| crystal | system | method | remark | result |
|---|---|---|---|---|
| an isolated pair of neutral Cr and Lu atoms | lowest electronic state found, spin-unrestricted | scalar-relativistic MP2 | less sure, as one determinant describes the pair poorly; unlike r2SCAN's | difference between the numbers of majority- and minority-spin electrons at 1.6 Å 1; difference between the numbers of majority- and minority-spin electrons at 2 Å 1 |
| pristine NiSi(010) in the Pnma setting with b as the smallest lattice parameter | Si atom (bonded to 3 N, and to Ni of the surface) of intact adsorbed SiH(NMe2)3, surface concentration Γ = 0.89 nm⁻² | r²SCAN ΔSCF on r²SCAN+rVV10 geometries | its lab check passed, but had no case like this; the thin slab distorts; the surface is metastable, as it has a lower form; at best metastable, as a reacted form is lower | Fermi-referenced Si 2p3/2 XPS binding energy calibrated to a single measured peak 101.50 eV; Si 2p3/2 BE shift from the substrate signal 1.93 eV; Si 2p3/2 BE shift from the substrate line (initial-state part only) 0.86 eV; Si 2p3/2 final-state shift vs. the substrate line 1.07 eV |
| amorphous HfO2 surface bearing 6.7 OH groups per nm² | reaction PH3 → PH2* + H*, 1.19 nm² supercell | r²SCAN+rVV10 | one patch of a glass that a learned potential made; other bonds change too | newly formed P-O bond length in the product 1.64 Å; newly formed H-Hf bond length in the product 1.94 Å |
| unsupported 6-cation-layer HfO2 (101) slab cleaved from the tetragonal P42/nmc phase | indexed on a 3.6 × 3.6 × 5.2 Å cell, bare, doped with 1 La for Hf and 1 interstitial H per 45 Å² cell, dopants in the second cation layer | r²SCAN on r²SCAN+rVV10 geometries | the same calculation in r2SCAN+rVV10 missed its lab check; the doped film is only metastable; the doped film is only metastable with the dopants in the middle | E_seg vs. slab center (negative favors segregation) -0.873 eV per La |
| amorphous oxide of In and Ga in the atomic ratio 1:2 | O atom (bonded to 3 Ga; 2.22 Å from the defect) at an O vacancy (charge +2; the missing O was bonded to 4 Ga; nearest metals Ga at 2.1 Å, Ga at 2.1 Å, Ga at 2.1 Å, Ga at 2.2 Å and Ga at 3.3 Å) | DFT-r2SCAN | not checked against measurements; a learned potential made the glass; without the cell's charged background, about 0.2 eV higher per unit of positive charge; with the core hole its sign may differ | initial-state O 1s core-level binding energy shift relative to the O average in the defect-free film 0.50 eV; initial-state chemical shift of the O 1s XPS binding energy from the same atom's defect-free value 0.68 eV |
| amorphous hydrogenated silicon carbonitride (a-SiCN:H) containing 39 at.% hydrogen (Si36N22C28H54 model) | reaction Si-N + H2 → Si-H + H-N of one molecule with one Si-N bond, lowest located in a site search for this bond type | PBE0-D3(BJ) on r²SCAN+rVV10 geometries | the same calculation in r2SCAN+rVV10 missed its lab check on reaction energies; the glass is a bond-switching model | reaction energy relative to the gas-phase molecule and the pristine glass (negative = exothermic) -0.90 eV |
| H_O in a-GaZnO (Ga:Zn = 1:1) | charge state 0, H bonded to two Zn atoms (1.67 and 1.68 Å), closest O 2.52 Å away from H | DFT-r2SCAN | a learned potential made the glass | QTAIM charge of H -0.45 e |
| the reaction CH3CH2CH2CH3* → CH3CH2CH2CH2* + H* on Al/Rh-terminated RhAl(110) | - | RPBE//rev-vdW-DF2 | not checked against measurements | ΔE_rxn (species adsorbed separately) 0.52 eV |
| Ru(0001), with a quarter layer of O in hcp hollows (2×2) | Cl atom (bonded to Mo; one of 2 alike) of intact adsorbed MoCl5, coverage 0.99 per nm² | r²SCAN ΔSCF on r²SCAN+rVV10 geometries | its lab check passed, but had no case like this; at best metastable, as a reacted form is lower | Fermi-referenced Cl 2p3/2 XPS binding energy calibrated to a single measured peak 196.97 eV |
| GaMe3 adsorbed on bare Si(100), with buckled dimers (p(2×2)) | adsorbed without dissociation, 0.85/nm² | rev-vdW-DF2//r²SCAN+rVV10 | the same calculation in r2SCAN+rVV10 missed its lab check; at best metastable, as a reacted form is lower in r2SCAN+rVV10 | adsorption energy E_ads (negative = exothermic) -0.53 eV |
| heavily Sb-doped Si3Ge (P-4m2) with 2.08% substitution on the Si sublattice (7.5×10²⁰ cm⁻³) | ordered alloy, periodic array of neutral dopants, site beside 2 Si and 2 Ge, at the undoped r2SCAN lattice, site symmetry mm2, no spin-orbit coupling | LAK on r²SCAN geometries | the same calculation in HSE06 missed its lab check; another form is close in energy, and other methods may prefer it | optical effective mass m*_opt from rigidly filling the undoped host's conduction band with as many electrons 0.456 mₑ; ħω_p (unscreened, undoped host in the RBA, equal electron density) 1.51 eV |
| ZnO (P63mc) with Ga on 2.08% of the Zn sites (8.8×10²⁰ cm⁻³) | periodic array of neutral dopants, at the undoped r2SCAN lattice, no spin-orbit coupling | DFT-r2SCAN | the same calculation in HSE06 missed its lab check | m_opt,∥c (undoped host, RBA, matched electron concentration) 0.425 mₑ; basal-plane (⊥ c) electron conductivity mass of the pristine host under equivalent rigid-band n-type doping 0.444 mₑ |
| Re(0001) with 1.0 Cl/nm² on the terrace | etch step *Re + *Cl → ReCl(g) (the Re is an adatom, and takes Cl from the terrace), 1.05 nm² surface cell | RPBE//r²SCAN+rVV10 | not checked against measurements | Ea 0.57 eV; reverse barrier from the adsorbed products 1.20 eV |
| an isolated pair of neutral B and Co atoms | lowest electronic state found, spin-unrestricted | scalar-relativistic r²SCAN | - | spin-squared expectation value ⟨S²⟩ at 0.8 Å 0.00; spin-squared expectation value ⟨S²⟩ at 0.9 Å 0.00; spin-squared expectation value ⟨S²⟩ at 1 Å 0.00; spin-squared expectation value ⟨S²⟩ at 1.1 Å 0.00; spin-squared expectation value ⟨S²⟩ at 1.2 Å 0.00; spin-squared expectation value ⟨S²⟩ at 1.3 Å 2.03 |
| the gas-phase dissociation SiH3(OH) → SiH2(OH) + H | - | B2GP-PLYP-D3(BJ)//ωB97X-D3(BJ) | not checked against measurements | ΔE_diss(0 K) 3.85 eV |
| amorphous InGaZnO4 generated with a cooling rate of 3 K/ps | O atom (bonded to 2 In and 1 Ga; 3.08 Å from the defect) at an O vacancy (charge +2; the missing O was bonded to 3 Ga; nearest metals Ga at 1.7 Å, Ga at 2.1 Å, Ga at 2.7 Å, Ga at 2.7 Å and In at 3.3 Å) | HSE06 on r²SCAN geometries | such values missed their lab check; a learned potential made the glass; includes a lasting rearrangement of the glass | ¹⁷O quadrupolar coupling constant C_Q -5.69 MHz |